Si(nPr)(OMe)3 adsorbed on Ru(0001), with a quarter layer of O in hcp hollows (2×2) (non-dissociative adsorption, θ = 0.57 nm⁻²) was studied in rev-vdW-DF2, where its shortest bond from adsorbate O to surface Ru equals 2.35 Å. Within vdW-DF2, MoOCl<sub>4</sub> on an initially clean (110) surface of RuO<sub>2</sub> (non-dissociative adsorption, θ = 0.85 nm⁻²) (remark: at best metastable, as a reacted form is lower in r2SCAN+rVV10) is found to have a shortest bond from adsorbate O to surface Ru of 2.10 Å.